Computed values

We ran HSE06 on a V_N–H complex near the SiO2/polar GaN interface (N-face GaN(000-1)/SiO2, interface no. 2, 5.9 Å on the GaN side) (remark: one site in one model; the passivant doesn't stay bonded at the defect; not checked against measurements) and found that its hydrogen binding energy (> 0 if bound) relative to the interstitial 4.8 Å within GaN, E_F at mid-gap of GaN is 0.76 eV.